Experimentally, B2O3 (amorphous) has a Young's modulus of 17 GPa. Experimentally, B2O3 (amorphous, glass) has a shear modulus of 6.55 GPa (298 K). With r2SCAN, we obtain for alpha-B2O3 (space group P3121, trigonal) a shear modulus of 50 GPa and a Young's modulus of 113 GPa. Calculations on Cu3S2 (space group R-3m, rhombohedral) with PBEsol yield a shear modulus of 24 GPa and a Young's modulus of 67 GPa. With r2SCAN, we obtain for Zn2Ga2S5 (space group C2, monoclinic) a shear modulus of 30 GPa and a Young's modulus of 76 GPa. With r2SCAN, we obtain for Pb2Lu11Y11O36 (space group Pm, monoclinic) a shear modulus of 62 GPa and a Young's modulus of 162 GPa. Calculations on Cu2CdZrO4 (space group P2/c, monoclinic) with r2SCAN yield a shear modulus of 29 GPa and a Young's modulus of 81 GPa. With r2SCAN, we obtain for NaCuNb2S4 (space group P3m1, trigonal) a shear modulus of 53 GPa and a Young's modulus of 134 GPa. With r2SCAN, we obtain for AgIrO3 (space group Pmma, orthorhombic) a shear modulus of 41 GPa and a Young's modulus of 113 GPa. With r2SCAN, we obtain for KPdSe (space group P21/c, monoclinic) a shear modulus of 8 GPa and a Young's modulus of 23 GPa.